Calculated properties

r2SCAN predicts that an O atom (bonded to 2 In and 1 Zn; 3.06 Å from the defect) at an O vacancy (charge +2; the missing O was bonded to 1 In, 1 Ga and 1 Zn; nearest metals Ga at 2.2 Å, In at 2.3 Å, Zn at 2.3 Å, Zn at 2.7 Å and Zn at 3.2 Å) in a-InGaZnO4 model prepared by cooling at 3 K/ps (remark: not checked against measurements; a learned potential made the glass; without the cell's charged background, about 0.2 eV higher per unit of positive charge; with the core hole its sign may differ) has an O 1s binding energy shift in the initial-state approximation, relative to the O mean in the pristine film of -0.17 eV and a change in the atom's initial-state O 1s binding energy on introducing the defect of 0.31 eV. r2SCAN + T-matrix and Boltzmann transport predicts that an aluminum-for-indium substitution in InP (indium monophosphide) (neutral, 1e20 defects/cm³) (remark: this method missed its lab check) has a phonon thermal conductivity kph at room temperature for a Casimir length of 20 nm of 3.96 W/mK, a phonon thermal conductivity kph at room temperature for a Casimir length of 100 nm of 9.15 W/mK and a phonon thermal conductivity kph at room temperature for a Casimir length of 1000 nm of 20.0 W/mK.